Computed values

Ruddlesden-Popper CdCl4Cs2
functional: r2SCAN+rVV10
mh* (ab plane): 1.0 m0
hole effective mass along the c axis: 31 m0

CaMg5Sb4 (P-3m1)
functional: r2SCAN+rVV10
mh* (ab plane): 0.86 m0
hole effective mass along the c axis: 0.13 m0

C17H12BrN3O6 (P-1)
functional: r2SCAN+rVV10
2p-projected electron count per N site in the occupied bands: 1.8
occupied N 2p band center relative to the valence band maximum: -8.43 eV
4p-projected electron count per Br site in the occupied bands: 5.0
occupied Br 4p band center relative to the valence band maximum: -2.35 eV

InLa2Pt3Sn4 (P-4m2)
functional: r2SCAN
lightness (L*): 77
a* coordinate in CIELAB color space: -2
b* (CIELAB color): 1
chroma (C*ab): 3

FePt2Ta (P4/mmm)
functional: r2SCAN
Im ε_inter at ħω = 3 eV: 22
Im ε_inter at ħω = 5 eV: 10

F6Hg2U (P-31m)
functional: r2SCAN+rVV10
F-site Vzz: 4.29 ×10²¹ V/m²
ηQ(F): 0.24

Ba3VO6 (Cmc21)
functional: r2SCAN
Pugh's ratio B/G: 2.70
longitudinal sound velocity: 4.02 km s⁻¹
transverse speed of sound: 2.00 km s⁻¹
average acoustic velocity: 2.24 km s⁻¹
Debye temperature (ΘD): 247 K
lower limit of lattice thermal conductivity: 0.61 W/(m K)

BiS4Tl2Y (P2/m)
functional: r2SCAN+rVV10
valence-band separation Ev1 − Ev2: 1.04 eV

C12H8N2O4Zn (Fdd2)
functional: r2SCAN+rVV10 shifted to the HSE06 gap
direct absorption edge (α = 1 μm⁻¹): 4.81 eV
computed onset–gap separation (E_onset − E_gap): 0.08 eV
direct absorption edge (α = 10 μm⁻¹): 5.58 eV
α_dir(589 nm): 0.00 per μm
ideal solar cell efficiency for a 0.5 μm thick absorber with direct absorption only: 0.0 %

AlMnPt3 (C2/c)
functional: r2SCAN
orbital-resolved DOS at EF for Mn 3d (eV⁻¹ per Mn atom): 0.22
orbital-resolved DOS at EF for Pt 5d (eV⁻¹ per Pt atom): 0.27
orbital-resolved DOS at EF for Al 3p (eV⁻¹ per Al atom): 0.24

LiPbCrCl6 (P-31c)
functional: r2SCAN+U
hull distance: 30 meV per atom
calculated density: 3.66 g cm⁻³
E_form (SOC): -1.484 eV/atom

C8H7NO6 (P21/m)
functional: r2SCAN+rVV10
2p-projected electron count per N site in the occupied bands: 3.3
occupied N 2p band center relative to the valence band maximum: -6.35 eV